Calculations on Ga$_{2}$Ni$_{3}$Sb$_{4}$ (P$\bar{3}$m1, no. 164) with r2SCAN+rVV10 yield a ρ of 7.50 g/cm3, a formation energy ΔE$_{cp}$ relative to the most competing phases of 47 meV per atom, a cohesive energy per atom of 3.79 eV/atom and a total density of states (TDOS) at E$_{F}$ of 0.32 per eV per atom. With r2SCAN+rVV10, we obtain for NiMg$_{3}$Sb (P6$_{3}$/m, no. 176) (remark: the magnetic order is undecided) a maximum local moment m$_{max}$ of 0.75 μ_B, a J$_{s}$ of 0.00 T, an absolute spin polarisation at the Fermi level of 0.00 % and a lowest energy among non-FM spin configurations, referenced to FM of 0.0 meV per magnetic atom.